Computed values

Within r2SCAN+rVV10, the Li-Ti-Rh-Pb compound LiTiRhPb (F-43m) (under 10 GPa pressure) is found to have an atomic volume of 14.9 Å³ per atom.